Crystal	Space group	Case	Method	Remark	Result
monoclinic Rh3Fe3AsP2	Pm, #6	-	PBE	-	minimum first-shell distance around As 2.320 Å; maximum first-shell bond length around arsenic 2.568 Å
rhombohedral VTiO3	R3c, #161	(11-20) in-plane biaxial strain of -1.6%	PBE	-	net spin moment 0.3 μB per atom
rhombohedral TiAl2SrO6	R32, #155	at a pressure of 2.5 GPa	rSCAN	doubtful	CBM effective mass 1.66 m_0
cubic GaPr3C	Pm-3m, #221	-	r²SCAN	-	average volume per atom 26 A^3/atom
trigonal LiSbSeTe	P3m1, #156	-	SevenNet-l3i5 (machine-learned potential)	-	average volume per atom 26 A^3/atom
rhombohedral ordered In1.5Ga0.5O3	R3, #146	(0001) in-plane biaxial strain of -1%	HSE06@PBE	-	calculated minimum vertical band gap 3.043 eV
cubic InTi3N4	Pm-3m, #221	-	SevenNet-l3i5 (machine-learned potential)	without LO-TO splitting	highest optical phonon frequency at Γ 600 cm^-1
hexagonal GaAuHf	P-6m2, #187	-	SCAN	-	density of electronic states g(E) within roughly 0.4 eV on either side of the Fermi level 0.429 states/eV per atom
orthorhombic Ti2LuCsO6	Amm2, #38	-	PBEsol+U	-	CBM effective mass 2.49 m_0
monoclinic SnCo3V3GeSi2	Pm, #6	-	PBEsol	-	average distance from the V site to its first coordination shell 2.642 Å
tetragonal Mn3Ba2As2O2	I-4m2, #119	-2% strain applied along the [110] axis	HSE06	-	maximum atom-resolved spin moment 3.941 Bohr magnetons
monoclinic ordered Sn0.5Ge0.5O2	P2/c, #13	(100) in-plane biaxial strain of -3.6%	PBEsol	-	average volume per atom 10 A^3/atom